Simulation summary

At the r2SCAN on HSE06 geometries level, interstitial Cu in alpha-Al2O3 [R-3c] (charge 0, spin 1/2, about C1 symmetry, nucleus: Al with 5 O at 1.79 to 2.21 Å and 1 Cu at 2.12 Å, with the most spin) (remark: this charge is never the stable one) shows a quadrupole coupling constant C$_{Q}$(²⁷Al) of -18.7 MHz and a spin density integrated over the atom's Voronoi cell of 0.237 electrons.

At the r²SCAN level, wz-GaN with a cation-site B concentration of 8.33% ((0001) growth plane, +1% biaxial strain, disorder represented by a single quasi-random Ga$_{44}$B$_{4}$N$_{48}$ supercell) (remark: not checked against measurements) shows a static k value perpendicular to the c-axis at fixed strain of 10.18 and a static dielectric constant parallel to c at constant strain, ε$_{∥}$^S of 11.07.

At the r2SCAN-D4/SMD//B3LYP-D4 level, Si–N bond rupture upon H$_{2}$SO$_{4}$ attack on the silicon nitride model compound Si(NH$_{2}$)$_{3}$-N(SiH$_{3}$)$_{2}$ in aqueous media (3 more waters included explicitly, 1 mol dm⁻³ etchant with its components already associated, proceeds associatively) (remark: this method missed its lab check; probably overstates the barrier, as another protonated group would leave first; ωB97M-V's Si-N barriers are far below those from measured etch rates) shows a maximum Gibbs energy rise from the reactants or any minimum to a later transition state at 25 °C of 71.9 kJ mol⁻¹ and a log10 k (Eyring, per bond, k in s⁻¹, 25 °C, 1 M preassociated etchant) of 0.2.

At the r2SCAN+rVV10 level, (In, Y)-codoped w-AlN with In on 16.7% and Y on 16.7% of cation sites (zero external stress, random alloy modelled by one Al$_{32}$In$_{8}$Y$_{8}$N$_{48}$ SQS) shows an effective coordination number (ECN) of N of 3.5 and an average length of bonds to N of 1.958 Å.

According to r²SCAN, Ti-doped polar orthorhombic HfO$_{2}$ (Pca2₁) with Ti on 12.5% of cation sites (cell relaxed to zero stress, single Hf$_{28}$Ti$_{4}$O$_{64}$ SQS, lowest-energy polarization inversion path found with no imposed uniformity, 32 f.u.) (remark: not checked against measurements; the saddle is unconfirmed) has a ferroelectric switching barrier of 19.0 meV per formula unit.

At the ωB97M-V//ωB97X-D3(BJ) level, an intermediate of the gas-phase reaction MoO2Br2 + SiH3OSiOSiH3 → MoO2(SiBr(OSiH3)2)Br (singlet, with both the old and the new bonds; second reactant: a molecular model of a twofold Si, which is a silylene; surface modeled: silica) (remark: not checked against measurements) shows a H(298 K) − ΣH(free reactants, 298 K) of -106.8 kJ mol⁻¹.

According to HSE06+rVV10 on r2SCAN+rVV10 geometries, one Bi atom on free-standing monolayer 1H-MoS2 with a 21.8° tilt boundary of pentagons and heptagons, with S-S bonds (remark: not checked against measurements; assumes that the spin changes freely) has a barrier to cross the sheet from its landing position of 2.06 eV.

At the r²SCAN level, fcc Ir Σ3 (11 11 $\bar{1}$)/(115) [1$\bar{1}$0] asymmetric tilt grain boundary (remark: not checked against measurements) shows an ideal work of separation of 5.38 J m⁻².

According to HSE06, F_S point defect in suspended monolayer 2H-MoS$_{2}$ (remark: such values missed their lab check) has a (+1/0) defect level above the top of the valence band of 1.11 eV, a (+1/0) defect level below the bottom of the conduction band of 1.11 eV, a position of the +1/0 defect transition level relative to E$_{vac}$ of -5.26 eV, a (0/-1) defect level above the top of the valence band of 2.26 eV, a (0/-1) defect level below the bottom of the conduction band of -0.04 eV and a position of the 0/-1 defect transition level relative to E$_{vac}$ of -4.12 eV.

According to PBEsol with spin–orbit coupling + Boltzmann transport, P-3m1 Pt2Al3(01-12) with a flat, clean surface (151 Å² surface supercell) (remark: the same calculation in r2SCAN missed its lab check on pure metals) has a diffuse scattering fraction 1 - p (0 for specular scattering) of 0.544, a dρ/d(1/t) per surface in the thick-film limit, averaged over transport directions of 16.23 μΩ cm nm, a dρ/d(1/t) per surface in the thick-film limit, J ∥ [2$\bar{1}$$\bar{1}$0] of 2.62 μΩ cm nm, a dρ/d(1/t) per surface in the thick-film limit, J ∥ [01$\bar{1}$$\bar{1}$] of 30.18 μΩ cm nm, a pre-relaxation diffuseness 1 - p of electron scattering (0 if perfectly specular) of 0.523 and a surface-scattering contribution to the resistivity–thickness product per surface, thick-film limit, for fully diffuse scattering (p = 0) of 29.85 μΩ cm nm.

At the LAK on r2SCAN geometries level, an O atom (bonded to 3 In and 1 Zn; 2.52 Å from the defect) at interstitial H (charge -1; as a hydroxyl; nearest metals Ga at 2.4 Å, In at 2.6 Å, Zn at 2.7 Å, In at 2.7 Å and In at 2.9 Å) in amorphous 3:1:2 indium-gallium-zinc oxide (remark: such values missed their lab check; a learned potential made the glass; metals trap two of the electrons, and in HSE06 such forms are almost never as stable as charge +1; includes a lasting rearrangement of the glass) shows a ¹⁷O C_Q of 2.99 MHz.

At the B2GP-PLYP-D3(BJ)//ωB97X-D3(BJ) level, the gas-phase dissociative ionization e⁻ + CHF2O → COF2⁺ + H + 2 e⁻ (parent molecule: difluoromethoxy radical) (remark: not checked against measurements) shows a thermodynamic energy threshold E$_{thr}$ at 0 K of 13.03 eV.

According to r2SCAN-D4//ωB97X-D3(BJ), the pre-reactive complex of the abstraction ReF$_{6}$ + SiH$_{3}$ → ReF$_{5}$ + SiH$_{3}$F in the gas phase (2S+1 = 3) (remark: not checked against measurements; strong spin-orbit coupling is left out) has a H(298 K) − ΣH(free reactants, 298 K) of -11.6 kJ mol⁻¹.

According to r2SCAN+rVV10, Ge2H6 adsorbed on NH$_{2}$/OH/NH-terminated amorphous Si$_{2}$N$_{2}$O (1.7, 3.4 and 3.4 groups/nm², respectively) (slab cell with a surface area of 1.18 nm²) (remark: one patch of a glass that a learned potential made; the slab has a lower form) has a Δμ per cell on adsorption (positive for positive end outward) of -0.06 e Å, a zero-point correction to the adsorption energy, ΔE$_{ZPE}$ of 0.03 eV and a molar entropy of adsorption (harmonic) at 250 °C and 1 bar of -150 J/(mol K).

According to PBE0-D3(BJ)//ωB97X-D3(BJ), the gas-phase dissociation C5F10O → CF3CFC(O)CF3 + CF3 (parent molecule: perfluoro(3-methyl-2-butanone)) (remark: not checked against measurements) has a BDE at 0 K of 3.04 eV.

At the r²SCAN level, Hf$_{0.5}$Zr$_{0.5}$O$_{2}$, tetragonal, S.G. P42/nmc, 6.25% of cation sites occupied by Ge (in-plane lattice fixed to the polar phase's (111) plane at +3% biaxial strain, most stable orientation of this phase, one Hf$_{15}$Zr$_{15}$Ge$_{2}$O$_{64}$ special quasirandom structure) (remark: not checked against measurements; the tetragonal cell is distorted, and is tetragonal only on average) shows a computed electronic band gap (counting any defect levels) of 4.69 eV.

According to HSE06 (partly with r2SCAN force constants) + T-matrix and Boltzmann transport, V on Ga's site in ZnInGaO4 [R3m] (ordered model, charge +2, no free-carrier scattering, averaged over directions) (remark: the same calculation in r2SCAN missed its lab check on dopants that give free carriers; the defect's scattering is probably a little low; the real, disordered material conducts heat much less well) has a defect concentration for a 10% reduction in lattice thermal conductivity at 300 K of 9.2e+19 per cm³.

According to r2SCAN with spin–orbit coupling + Boltzmann transport with a constant mean free path, Cu$_{2}$GeS$_{3}$ [Imm2] (at the r2SCAN equilibrium geometry, lattice constants ordered a < c < b) (remark: the same calculation in r2SCAN missed its lab check; its Fermi surface is small, so slight doping could change this greatly; it has a gap, or nearly one, in some functional, so may be no metal; a component's sign depends on the scattering that is assumed; so anisotropic that a polycrystal's value can lie far from the mean) has a low-field Hall coefficient R$_{0}$ for H ∥ a at T = 295 K of -1240 ×10⁻¹⁰ m³/C, a weak-field ordinary Hall coefficient at 295 K with the magnetic field along the b axis of 341 ×10⁻¹⁰ m³/C, an ordinary Hall resistivity per unit field ρ$_{H}$/B at 295 K for weak B along c (negative for electron-like conduction) of -1120 ×10⁻¹⁰ m³/C and an ordinary ⟨R$_{H}$⟩ (295 K, B → 0, orientation average) of -672 ×10⁻¹⁰ m³/C.

According to ωB97M-V//PBE0-D3(BJ), the gas-phase reaction BiCl2(SMe) → BiCl2 + SMe (remark: not checked against measurements) has a bond-breaking enthalpy at 298 K of 210.0 kJ mol⁻¹, a ΔG (298 K, 1 bar) of 161 kJ mol⁻¹, a ΔG (500 K, 1 bar) of 126 kJ mol⁻¹ and a ΔG (700 K, 1 bar) of 92 kJ mol⁻¹.

At the RPBE + defect scattering theory level, HfSi [Pnma] (remark: not checked against measurements; this defect holds the excess only above a site fraction of about 1e-08 at 400 °C; only the initial slope, as a whole at.% may add far less; spin-orbit coupling would change it) shows a dilute-limit residual resistivity increase per at.% of excess Si, off-stoichiometry accommodated by Si antisites on the Hf sublattice of 48.3 μΩ cm.

According to HSE06 on r2SCAN+rVV10 geometries, magnesium substituting for titanium at the 180-degree domain wall on (100) in tetragonal PbTiO$_{3}$ (strained to match SrTiO$_{3}$ in a and b, defect carrying charge -2 at (0.5, 0.5, 0.5) in units of the non-polar parent's lattice vectors, sheet density of one defect per 65 Å² of wall, wall translated with a flat profile) (remark: not checked against measurements; uncorrected for its images' field, which can attract the wall; may not be converged with the cell's length) has a migration barrier for the domain-wall step through the defect, easier direction of 0.221 eV, a migration barrier for the domain-wall step through the defect, harder direction of 0.221 eV, a highest overall energy barrier for domain-wall motion past the defect in the easier direction of 0.611 eV and an overall activation energy for the domain wall to cross the defect, harder direction of 0.612 eV.

According to ωB97M-V//ωB97X-D3(BJ), ion-pair production in the gas phase (e + RuCl(CO)$_{4}$ → Ru(CO)$_{4}$⁺ + Cl⁻ + e) (remark: not checked against measurements) has a thermodynamic energy threshold E$_{thr}$ at 0 K of 6.50 eV.

According to ωB97X-D3(BJ), gaseous AlH(iBu)⁻ (singlet, anion of: hydrido(isobutyl)aluminium) has a distance from central Al to ligand H of 1.698 Å, a distance from central Al to ligand C of 2.053 Å and a C–Al–H interatomic angle of 95 deg.

According to r2SCAN+rVV10, the etch step (*O)(*Si)(*SiH)SiF + HF(g) + H2O(g) → (*Si)(*SiH)SiF2···*OH + H2O(g) (HF adding across the Si-O back bond, with H2O as the proton's relay; O inserted in one of its back bonds) on (100) silicon with a 2×1 dimer reconstruction and every dimer atom singly H-terminated (1.18 nm² slab model) has a Si-F distance at the transition state (a bond that the reaction forms) of 1.83 Å, a O-H distance at the transition state (a bond that the reaction forms, shorter of two) of 1.04 Å, a O-H distance at the transition state (a bond that the reaction forms, longer of two) of 1.41 Å, a fluorine–hydrogen separation in the transition state for the bond that breaks of 1.45 Å, an oxygen–hydrogen separation in the transition state for the bond that breaks of 1.09 Å and a lower limit of the transition-state imaginary vibrational frequency of 281 cm^-1.

According to harmonic transition-state theory on rev-vdW-DF2, CH$_{2}$CHCHCO* + O* → CHCHCHCO* + OH* on Ru(0001) (remark: this method missed its lab check on barriers) has a log10(k$_{f}$/s⁻¹) at 200 °C, per site at unit coverages of -2.4, a log10(k$_{f}$/s⁻¹) at 300 °C, per site at unit coverages of 0.3, a log10(k$_{f}$/s⁻¹) at 400 °C, per site at unit coverages of 2.2 and a log10 of the site-normalized backward rate constant in s⁻¹ at unit coverages, 300 °C of 2.7.

According to HISS, a Ge dangling bond with two Ge and one Si back-bond near the SiO$_{2}$/Si$_{0.25}$Ge$_{0.75}$(001) interface, the Si$_{0.25}$Ge$_{0.75}$ relaxed (0.5 Å into the Si0.25Ge0.75 from interface 2, total charge 0, reaction: Ge• + H2 → Ge-H + H) (remark: one path at one site in one model; the released atom ends up bonded, not free; the reactants have a lower arrangement; the same calculation in HSE06 missed its lab check) has an energy of the initial state with respect to the neutral dangling bond plus free H$_{2}$ of 0.70 eV.

According to PBE0-D3(BJ)//ωB97X-D3(BJ), the gas-phase dissociation GeH2(thf) → GeH(thf) + H (thf: tetrahydrofuran) (remark: not checked against measurements) has a BDE at 0 K of 2.89 eV.

At the r²SCAN level, nickel diffusing by the vacancy mechanism in Ti$_{2}$N [P4$_{2}$/mnm] (substitutional on the Ti site, paired with V_Ti) shows a magnetic moment of the nickel atom in the minimum-energy configuration of 0.0 μB, a ΔV$_{rel}$ (ground state) of -6.9 Å³ and a d$_{min}$(Ni-N) in the lowest-energy configuration of 1.99 Å.

According to RPBE on rescaled rev-vdW-DF2 geometries, Ir in place of one Si atom 4.4 Å below the Si-terminated C54-TiSi2(111) surface (axes a < b < c) (remark: the same calculation in rev-vdW-DF2 missed its lab check on pure metals; the clean surface is partly reconstructed) has a substitutional formation energy E$_{form}$ (Ir supplied by solid iridium, Si removed to solid silicon) of 0.44 eV.

At the HSE06 level, Si on Hf's site next to a vacancy of O in monoclinic HfO2 [P21/c] (charge +1, spin 1/2, on the O site with 3 Hf at a mean 2.08 Å, about C1 symmetry, nucleus: Si with 4 O at 1.67 to 1.72 Å, part of the defect, 3.33 Å from the atom with the most spin) (remark: this charge is never the stable one; the isotropic part lacks core polarization) shows a ²⁹Si HFC A$_{xx}$ (principal value of smallest magnitude) of 1.23 MHz, an intermediate-magnitude principal value of the ²⁹Si hyperfine tensor of 2.34 MHz and a largest-magnitude principal value of the ²⁹Si hyperfine tensor of 2.49 MHz.

At the r2SCAN-D4//PBE0-D3(BJ) level, the gas-phase reaction MoO2Cl2 + HF → MoO2FCl + HCl (remark: not checked against measurements) shows a reaction enthalpy ΔH$_{r}$ at T = 298 K of -0.7 kJ mol⁻¹.

According to rev-vdW-DF2, the band of the O-H stretch of weakly hydrogen-bonded OH bonded to Si (the higher in wavenumber of 2 such; 2 modes per cell) at the reacting site after the step O-H* + HfCl4 → O-HfCl3* + HCl on α-cristobalite SiO$_{2}$(101) with a single-silanol density of 4.9 nm⁻² (A$_{cell}$ = 1.6 nm²) (remark: not checked against measurements; the product may have lower forms) has an integrated IR absorption intensity per cell, polarised along the surface normal of 77 km/mol.